Calculations on a (100)-oriented surface of Al1 N3 Sc2 in C2/m (9.2 Å film) with r2SCAN yield an E$_{vac}$ − E$_{VBM}$ of 4.2 eV.
Calculations on a (001)-oriented surface of β-Ga$_{2}$O$_{3}$ in C2/m (5.6 Å film) with r2SCAN yield an E$_{vac}$ − E$_{VBM}$ of 7.1 eV.
With PW91, we obtain for a (010)-oriented surface of Ge1 O4 Ti1 in Cmmm (9.6 Å film) an E$_{vac}$ − E$_{VBM}$ of 7.5 eV.
With PBE, we obtain for a (010)-oriented surface of Cd2 Mn1 S3 in Imm2 (18.1 Å film) an E$_{vac}$ − E$_{VBM}$ of 5.1 eV.
Calculations on a (010)-oriented surface of Ag1 P1 S3 in C2/m (13.5 Å film) with RPBE yield an E$_{vac}$ − E$_{VBM}$ of 5.1 eV.
Calculations on a freestanding sheet of Br4 Co1 Cr3 S4 with HSE03 yield an E$_{vac}$ − E$_{VBM}$ of 6.8 eV.
Calculations on a (100)-oriented surface of Bi1 Na2 O4 Sb1 in C2 (11.8 Å film) with PBE yield an E$_{vac}$ − E$_{VBM}$ of 5.5 eV.
Calculations on a (11$\bar{2}$0)-oriented surface of ilmenite-type MgSnO$_{3}$ in R$\bar{3}$ (10.6 Å film) with HSE06 yield an E$_{vac}$ − E$_{VBM}$ of 7.9 eV.
Calculations on a (001)-oriented surface of S2 Si1 in Pa$\bar{3}$ (11.4 Å film) with PW91 (remark: doubtful: the cells may differ in a second way, such as a distortion that only some of them made, so their differences needn't come from the stated change) yield an E$_{vac}$ − E$_{VBM}$ of 5.5 eV.
Calculations on a (11$\bar{2}$0)-oriented surface of C2 Na2 Pt1 in P$\bar{3}$m1 (9.1 Å film) with LDA yield an E$_{vac}$ − E$_{VBM}$ of 3.7 eV.
With HSE06@PBE, we obtain for a sheet of InGa5S6 (remark: doubtful) an E$_{vac}$ − E$_{VBM}$ of 6.8 eV.
Calculations on the (001) surface of SnGe3 in C2/m (7.1 Å film, hydrogen-capped) with PBEsol yield an E$_{vac}$ − E$_{VBM}$ of 4.6 eV.
With PBEsol, we obtain for a (100)-oriented surface of C1 Si5 in I$\bar{4}$m2 (7.1 Å film, hydrogen-capped) an E$_{vac}$ − E$_{VBM}$ of 4.0 eV.
Calculations on a (110)-oriented surface of zinc-blende AlN (7.8 Å film) with PBEsol+D3 yield an E$_{vac}$ − E$_{VBM}$ of 5.5 eV. Experiment gives AlN (P63mc) an ionisation energy of 9.5 eV (air-exposed epitaxial film, unchanged after sputter and anneal, synchrotron ARUPS).
With PBE+D3(BJ), we obtain for a freestanding sheet of Bi1 I1 Te1 in P3m1 (2 layers) (remark: doubtful) an E$_{vac}$ − E$_{VBM}$ of 5.9 eV.
Calculations on a (110)-oriented surface of stishovite (SiO$_{2}$) (14.8 Å film) with HSE06@PBE yield an E$_{vac}$ − E$_{VBM}$ of 9.3 eV. Measurements on SiO2 (amorphous) find an ionisation energy of 9.4 eV.